Simulation summary

| Compound | System | Method | Remark | Thermochemical reaction threshold ΔE(0 K) [eV] |
|---|---|---|---|---|
| the gas-phase dissociative ionization e⁻ + SiBr3I → SiBr2I⁺ + Br + 2 e⁻ | - | CCSD(T)//ωB97X-D3(BJ) | not checked against measurements | 11.11 |
| gas-phase dissociative ionization e⁻ + HCOOMe → OCH3⁺ (rearranged) + HCO + 2 e⁻ | parent molecule: methyl formate | PBE0-D3(BJ)//ωB97X-D3(BJ) | - | 11.51 |
| dissociative (e,2e) reaction of gas-phase ZnBr yielding Zn⁺ and atomic Br | - | PBE0-D3(BJ)//ωB97X-D3(BJ) | not checked against measurements | 11.05 |
| the gas-phase dissociative electron attachment e⁻ + IrO2Cl → IrO2⁻ + Cl | - | ωB97M-V//ωB97X-D3(BJ) | not checked against measurements | -0.18 |
| gas-phase dissociative ionization e⁻ + CoCp(CO)(NH3) → CoCp(CO) + NH3⁺ + 2 e⁻ | - | B2GP-PLYP-D3(BJ)//ωB97X-D3(BJ) | not checked against measurements; a ground state's spin is unsure; spin-contaminated | 9.89 |
| gas-phase dissociative ionization e⁻ + BCl2(OPh) → BCl(OPh)⁺ + Cl + 2 e⁻ | - | ωB97M-V//ωB97X-D3(BJ) | not checked against measurements | 11.64 |
| gas-phase dissociative ionization e⁻ + Zn(iPr) → Zn + iPr⁺ + 2 e⁻ | - | CCSD(T)//ωB97X-D3(BJ) | not checked against measurements | 7.83 |
| gas-phase ion-pair dissociation e⁻ + WFCl₃ → WFCl₂⁺ + Cl⁻ + e⁻ | - | PBE0-D3(BJ)//ωB97X-D3(BJ) | not checked against measurements; a ground state's spin is unsure | 8.56 |
| gas-phase ion-pair dissociation e⁻ + WHCl₃ → WCl₃⁺ + H⁻ + e⁻ | - | B2GP-PLYP-D3(BJ)//ωB97X-D3(BJ) | not checked against measurements; a ground state's spin is unsure | 10.43 |
| gas-phase ion-pair formation e⁻ + TiF4(NMe3) → TiF4⁻ + NMe3⁺ + e⁻ | - | r2SCAN-D4//ωB97X-D3(BJ) | not checked against measurements | 7.28 |
| gas-phase EI fragmentation TaOF₂ + e⁻ → [TaF₂]⁺ + O + 2e⁻ | - | CCSD(T)//ωB97X-D3(BJ) | not checked against measurements | 16.13 |
| gas-phase ion-pair dissociation e⁻ + Ir(O)H₂ → Ir(O)H⁺ + H⁻ + e⁻ | - | PBE0-D3(BJ)//ωB97X-D3(BJ) | not checked against measurements | 11.57 |
| gas-phase dissociative electron attachment e⁻ + Si(NMe2)3(OH) → Si(NMe2)3⁻ + OH | - | PBE0-D3(BJ)//ωB97X-D3(BJ) | not checked against measurements | 4.58 |
| the gas-phase dissociative electron attachment e⁻ + AlH(NH2)2 → Al(NH2)2⁻ + H | - | PBE0-D3(BJ)//ωB97X-D3(BJ) | not checked against measurements | 2.57 |
| gas-phase dissociative electron attachment e⁻ + GeH2(OMe)2 → GeH(OMe)2⁻ + H | - | CCSD(T)//ωB97X-D3(BJ) | not checked against measurements | 1.45 |
| dissociative attachment process e + SeOF₄ → F + SeOF₃⁻ in the gas phase | - | B2GP-PLYP-D3(BJ)//ωB97X-D3(BJ) | not checked against measurements | -2.18 |
| gas-phase EI fragmentation RuClBr₃ + e⁻ → [RuBr₃]⁺ + Cl + 2e⁻ | - | r2SCAN-D4//ωB97X-D3(BJ) | not checked against measurements; a ground state's spin is unsure | 11.55 |
| the gas-phase ion-pair formation e⁻ + allyl → CH2=C=CH2⁺ + H⁻ + e⁻ | parent molecule: allyl radical | r2SCAN-D4//ωB97X-D3(BJ) | not checked against measurements | 11.19 |
| the gas-phase ion-pair formation e⁻ + CuCl(vtms) → CuCl⁻ + SiMe3(vinyl)⁺ + e⁻ | vtms: vinyltrimethylsilane | ωB97M-V//ωB97X-D3(BJ) | not checked against measurements | 9.55 |
| gas-phase dissociative ionization e⁻ + Ti(OMe)4 → Ti(OMe)3 + OCH3⁺ (rearranged) + 2 e⁻ | - | PBE0-D3(BJ)//ωB97X-D3(BJ) | not checked against measurements | 11.17 |
| dissociative electron attachment to gas-phase Ru(C₂H₄)(CO)₂ producing Ru(C₂H₄)(CO)⁻ and CO | - | B2GP-PLYP-D3(BJ)//ωB97X-D3(BJ) | not checked against measurements; spin-contaminated | 0.90 |
| gas-phase dissociative electron attachment e⁻ + ZrCl(OMe) → ZrCl⁻ + OCH3 | - | CCSD(T)//ωB97X-D3(BJ) | not checked against measurements; a ground state's spin is unsure | 4.15 |
| dissociative electron attachment to gas-phase BI₂ yielding I⁻ and BI | - | B2GP-PLYP-D3(BJ)//ωB97X-D3(BJ) | not checked against measurements | -0.66 |
| gas-phase ion-pair dissociation e⁻ + SnCl₂I₂ → SnClI₂⁺ + Cl⁻ + e⁻ | - | B2GP-PLYP-D3(BJ)//ωB97X-D3(BJ) | not checked against measurements | 7.79 |
| gas-phase dissociative electron attachment e⁻ + NHSiMe3 → (CH3)3SiN + H⁻ | parent molecule: trimethylsilylaminyl radical | r2SCAN-D4//ωB97X-D3(BJ) | not checked against measurements | 3.38 |
| the gas-phase dissociative electron attachment e⁻ + PH2I → PH2 + I⁻ | - | PBE0-D3(BJ)//ωB97X-D3(BJ) | not checked against measurements | -0.79 |
| production of NH₂⁻ plus Ti(NH₂)₂ by dissociative attachment of a free electron to vapor-phase Ti(NH₂)₃ | - | ωB97M-V//ωB97X-D3(BJ) | not checked against measurements | 3.40 |
| the gas-phase ion-pair formation e⁻ + Si(vinyl) → Si⁻ + C2H3⁺ + e⁻ | - | ωB97M-V//ωB97X-D3(BJ) | not checked against measurements | 10.69 |
| gas-phase ion-pair formation e⁻ + SnMe3(NSi2H6) → SnMe3⁺ + NSi2H6⁻ + e⁻ | - | ωB97M-V//ωB97X-D3(BJ) | not checked against measurements | 7.10 |
| gas-phase ion-pair formation e⁻ + SiCl2(NHtBu) → SiCl(NHtBu)⁺ + Cl⁻ + e⁻ | - | PBE0-D3(BJ)//ωB97X-D3(BJ) | not checked against measurements | 7.59 |
| dissociative electron attachment to gas-phase CCl₃O yielding Cl⁻ and COCl₂ | parent molecule: trichloromethoxy radical | r2SCAN-D4//ωB97X-D3(BJ) | not checked against measurements | -4.04 |
| gas-phase dissociative ionization e⁻ + GaMe3(C2H4) → GaMe3⁺ + C2H4 + 2 e⁻ | - | CCSD(T)//ωB97X-D3(BJ) | not checked against measurements | 8.88 |